First-principles data

| Compound | Space group | Case | Theory | Remark | Result |
|---|---|---|---|---|---|
| Sc$_{6}$Sn$_{2}$O | P$\bar{3}$m1, No. 164 | (0001) slab, slab thickness = 5.1 Å | r²SCAN+D3(BJ)-ATM | - | DOS near E$_{F}$ (about ±0.2 eV) 1.107 states/eV per atom |
| Nb$_{5}$Ga$_{3}$ | I4/mcm, No. 140 | (101) slab, slab thickness = 6.8 Å | HSE06 | doubtful: it includes the strain energy of another functional's geometry | γ$_{surf}$ 2.34 J m⁻² |
| Hf$_{5}$Si$_{4}$ | P4$_{1}$2$_{1}$2, No. 92 | - | PET-OMat-S (machine-learned potential) | - | ΔH$_{f}$ -0.79 eV per atom |
| VSi2O6 | C2/c | (001) surface, 5.0 Å film | r2SCAN | - | maximum local spin moment 0.826 μ_B |
| CrN2 | P-6m2 | neutral Cr vacancy, 36-atom cell, N-rich | PET-OMat-S (machine-learned potential) | - | formation energy 3.62 eV |
| Sr$_{2}$Au$_{2}$Ge$_{3}$ | Cmcm, No. 63 | - | r2SCAN | - | ΔH$_{f}$ -0.59 eV per atom |
| La$_{2}$Pd$_{6}$BSn | C2/m, No. 12 | neutral interstitial Kr atom, 30-site supercell, all Δμ = 0 relative to the elemental phases | HSE06 | doubtful: it includes the strain energy of another functional's geometry | formation energy 4.25 eV |
| SrPd$_{3}$Ga | P4/nmm, No. 129 | - | r2SCAN | - | crystal density 8.001 g/cc; average nearest-neighbour interatomic distance 2.594 Å; lattice constant a 6.094 Å; c-axis length 5.327 Å; average Pd nearest-neighbor distance 2.457 Å |
| Ba$_{8}$ZnGa$_{2}$ | C2/m, No. 12 | (110) slab, slab thickness = 5.5 Å | HSE06 | doubtful: it includes the strain energy of another functional's geometry | γ$_{surf}$ 0.23 J m⁻² |
| TiCu2Al | P63/mmc | neutral Ti-on-Al antisite, 32-atom cell | HSE03 | - | DOS near E$_{F}$ (about ±0.4 eV) 0.432 states/eV per atom |
| cubic Laves phase LaCo$_{2}$ | - | - | PBEsol+SOC | - | DOS near E$_{F}$ (about ±0.4 eV) 1.386 states/eV per atom; maximum local spin moment 0.763 μ_B; maximum absolute local orbital moment 0.066 μ_B |
| BaSrCuAsO | Pm, No. 6 | - | r2SCAN | - | bulk modulus 58 GPa |